| formula | symmetry | method | remark | ΔE_mix vs. Imm2 Ga5P4Sb and Imm2 Al5P4Sb [meV atom⁻¹] |
|---|---|---|---|---|
| Al3Ga2P4Sb | Cm | MS2 | doubtful: it includes the strain energy of another functional's geometry | 9.432 |